Calculated properties

| Crystal | System | Method | Remark | Result |
|---|---|---|---|---|
| the reaction Mo(CH2CHCHCH2)2* → Mo(CH2CHCHCH2)(CH2CHCCH2)* + H* on Mo(110) | - | RPBE//rev-vdW-DF2 | this method puts whole depositions too far uphill | reaction energy for separately adsorbed reactants and products -0.23 eV |
| the reaction CH3CH2CH2CH2* → CH3CH2CH2CH* + H* on Si-terminated C49-TiSi2(021) (axes a < c < b) | - | r2SCAN+rVV10//rev-vdW-DF2 | not checked against measurements | reaction energy for separately adsorbed reactants and products 0.48 eV |
| hydroxylated α-cristobalite SiO2(101) (4.9 OH/nm², single silanols) | etch step (*O)2HfF2 + HF(g) + H2O(g) → (*O)HfF3 + *OH + H2O(g) (HF breaking the Hf-O back bond, with H2O as the proton's relay; once the site has reacted with 1 HF; Hf in place of the reacting Si atom; the site also has a dative bond to *OH), simulation box with 1.63 nm² in-plane area | HSE06-D3(BJ)//r2SCAN+rVV10 | not checked against measurements; other bonds change too | energy of the separated products relative to the separated reactants for the best site found -0.54 eV |
| CO2* decomposition into CO* and O* on rhodium (111) precovered with 6.0 CO nm⁻² | slab area 1.01 × 10⁻¹⁴ cm² per cell | r2SCAN+rVV10//rev-vdW-DF2 | not checked against measurements; the slab's lower magnetic state isn't used | reaction energy for separately adsorbed reactants and products -0.38 eV |
| clean Ru(0001) surface | reaction RuO4 → RuO3* + O* at a full inhibitor layer of ethanol (bound by EtOH → C2H5O* + ½ H2; 5.7 per nm²), less one molecule per cell,, 1.57 nm² of surface per supercell | optB88-vdW//r2SCAN+rVV10 | not checked against measurements; other bonds change too; the inhibitors move aside, over an unknown barrier | adsorbed-product state energy with respect to the isolated reactants -4.83 eV |
| SiH3I_ads → SiH3_ads + I_ads on silicon-terminated CoSi2(111) | - | RPBE//rev-vdW-DF2 | not checked against measurements | reaction energy for separately adsorbed reactants and products -0.94 eV |
| CCN_ad → C2_ad + N_ad on RhSi(011) (MnP-type, Si-terminated, axes b < a < c) | - | r2SCAN+rVV10//rev-vdW-DF2 | not checked against measurements | reaction energy for separately adsorbed reactants and products 1.24 eV |
| the reaction MoO2(NH3)Cl* → MoO2(NH2)Cl* + H* on Mo/N-terminated β-Mo2N(001) | - | r2SCAN+rVV10//rev-vdW-DF2 | this method puts whole depositions too far uphill | reaction energy for separately adsorbed reactants and products -1.17 eV |